DFT results

Formula, Symmetry, Case, Method, Remark, Result, experiment
orthorhombic Sc2ZrFe3Ge3 (scandium zirconium iron germanide), Pnma, "double counting: fixed, bands: pbesol, kelvin: 600", "PBEsol+DMFT at 600 K with a fixed double counting, paramagnetic", -, calculated paramagnetic-phase band gap from dynamical mean-field theory 0.0 eV; largest long-lived local moment along one axis in paramagnetic DMFT 1.68 μB; largest DMFT instantaneous on-site magnetic moment (z component) 2.28 μB, -
orthorhombic TlCuSiTe3, P222_1, -, r2SCAN+rVV10, -, magnetization M 0.0 μB per atom, -
monoclinic Ni11S24 (nickel sulfide), P2/m, -, r²SCAN, the magnetic order is undecided, largest atomic magnetic moment 1.22 μB; magnetisation μ0M 0.00 T; modulus of the electron spin polarization P(EF) 0.00 %; E(lowest non-FM order) − E(FM) -77 meV per magnetic atom, -
In4Os3TcO14, R-3m, -, r²SCAN, -, ΔEf -1.5 eV/atom, -
Ca2TiF6, P-3m1, -, r²SCAN, the magnetic order is undecided, magnetization M 0.2 μB per atom, -
Mg2Au, Pnma, no spin, r²SCAN, -, ρ 7.16 g/cm³; cohesion energy 2.80 eV/atom; electronic DOS g(EF) 0.339 per eV per atom, -
orthorhombic Fe5CoSn2 intermetallic, Amm2, -, r²SCAN, -, ΔEf 0.1 eV/atom, -
cubic BaCl2, Fm-3m, (110) surface, r2SCAN+rVV10, -, E_surf 0.4 J/m², -
YFe2SiC, Cmcm, "double counting: fixed, bands: pbesol, kelvin: 600", PBEsol+DMFT at 600 K with a fixed double counting, -, share of the density of states projected onto magnetic ions at the poorer gap edge in dynamical mean-field theory (0 if there is no gap or a wide band sets it) 0.00 %, -
orthorhombic Ac4Mn3AlSi4B12, C222, -, r²SCAN, -, modulus of rigidity (G) 100 GPa; modulus of elasticity 234 GPa, -
Mg2TiNbO5N, P-1, -, r²SCAN, -, ΔEf -2.8 eV/atom, -
monoclinic CaAg2HfO4 (calcium silver hafnium oxide), P2/c, -, r²SCAN, -, ρ 6.74 g/cm³; decomposition energy ΔEd (compound minus competing phases) 16 meV atom⁻¹; cohesion energy 5.52 eV/atom, -
MgF2, Pn-3m, -, r²SCAN, -, ΔEf -3.6 eV/atom, "MgF2 (sellaite, P42/mnm): formation enthalpy = -1124.2 kJ/mol, or -3.884 eV/atom (298 K)"
trigonal Ni3Cu3Te (nickel copper telluride), P3, -, r²SCAN, the magnetic order is undecided, largest atomic magnetic moment 0.58 μB; magnetisation μ0M 0.00 T; modulus of the electron spin polarization P(EF) 0.00 %; E(lowest non-FM order) − E(FM) -3 meV per magnetic atom, -
hexagonal V2MoS6 (vanadium molybdenum sulfide), P6_3/mmc, -, r2SCAN+rVV10, -, ρ 4.04 g/cm³; decomposition energy ΔEd (compound minus competing phases) 9 meV atom⁻¹; cohesion energy 4.84 eV/atom; electronic DOS g(EF) 0.10 per eV per atom, -
infinite-layer SrCuO2, -, -, r2SCAN+U, -, ΔEf -2.0 eV/atom, -